First-principles data

Calculations on magnesium manganese tantalum nitride (Mg4MnTaN6) (space group C2/m) with r2SCAN yield a bulk modulus of 188 GPa.
Calculations on manganese titanium tin oxide (MnTi4SnO12) (space group Cmmm) with r2SCAN+U yield a bulk modulus of 227 GPa.